Simulation summary

We ran HSE06+D3(BJ) on C6Cl2Sb2S4 (P2_1/c) (remark: doubtful: it includes the strain energy of another functional's geometry) and found that its energy of formation is 0.17 eV/atom.